## Cs2OsCl6 (cesium osmium chloride) (Fm-3m, No. 225), (111) facet, t_film = 11.7 Å
PBEsol+SOC results
calculated bandgap energy: 0.26 eV

## CTa2, (11-20) surface slab, t ≈ 8 Å, outermost Ta atoms replaced with Sc
r2SCAN meta-GGA results
calculated bandgap energy: 0.00 eV

## Sr-Ag-Zn compound Sr5AgZn4 (P4/mmm, No. 123), (101) facet, t_film = 14.9 Å
HISS results
calculated bandgap energy: 0.00 eV

## Co-Ni compound CoNi2 (I41/amd, No. 141)
r2SCAN meta-GGA results
calculated bandgap energy: 0.00 eV

## Cu-Al compound Cu11Al (P-62m, No. 189)
r2SCAN+D3(BJ) results
calculated bandgap energy: 0.00 eV

## Ba-Pt-Al compound Ba2Pt2Al (R-3m, No. 166), (11-20) facet, t_film = 8.7 Å
HISS results
calculated bandgap energy: 0.00 eV

## BiSbSe3 (Cm, No. 8)
N12-SX results
calculated bandgap energy: 0.83 eV

## Cd2MgZn3S6 (cadmium magnesium zinc sulfide) (Pm, No. 6)
B3PW91 results
calculated bandgap energy: 3.16 eV